crystal & symmetry & case & theory & result \\
\hline
tetragonal Nb4 Ni1 Pt3 Si8 & #121 & - & SOGGA & average volume per atom 14.5 Å³ per atom \\
tetragonal Au1 Cu1 Pd1 Sc1 & #119 & Ni replacing Pd, 1-in-8 replacement & r2SCAN & average DOS within approximately ±0.4 eV of the Fermi level 0.369 states/eV per atom \\
rutile CrO2 & P42/mnm & (100) surface, 6.6 Å film & r2SCAN & average DOS within approximately ±0.2 eV of the Fermi level 0.384 states/eV per atom; degree of spin polarisation around E$_{F}$ 100 %; largest single-site spin moment (m$_{max}$) 2.485 Bohr magnetons \\
orthorhombic C1 Ge1 Si1 Sn1 & #26 & Ga replacing Si, 1-in-8 replacement & TM & average DOS within approximately ±0.4 eV of the Fermi level 0.090 states/eV per atom \\
WPd2 & Immm & neutral W vacancy, 27-atom cell & r²SCAN-L & average DOS within approximately ±0.4 eV of the Fermi level 0.629 states/eV per atom \\
YLu3W4N12 & C2 & - & HSE06 & mixing enthalpy with respect to C2/c YWN$_{3}$ and C2/c LuWN$_{3}$ 4.727 meV per atom \\
In5N2AsSb2 & Cm & (010) surface, 6.0 Å film & HSE06 & theoretical VBM–CBM gap 0.96 eV \\
hexagonal N3 Rh1 Sr3 & #176 & (0001)-oriented surface, 10.5 Å thin film & CHGNet 0.3.0 (machine-learned potential) & specific surface energy 0.23 J/m² \\
tetragonal B1 Ca1 N3 Sr2 & #123 & - & LDA & theoretical VBM–CBM gap 0.82 eV \\
monoclinic O4 W1 Zn1 & #14 & (001)-oriented surface, 7.7 Å thin film & HISS & theoretical VBM–CBM gap 4.24 eV \\
orthorhombic As1 Ba1 In1 & #62 & - & LDA & average DOS within approximately ±0.4 eV of the Fermi level 0.241 states/eV per atom \\
cubic Al1 Pd1 & #198 & (110)-oriented surface, 6.9 Å thin film & HSE06 & average DOS within approximately ±0.2 eV of the Fermi level 0.311 states/eV per atom \\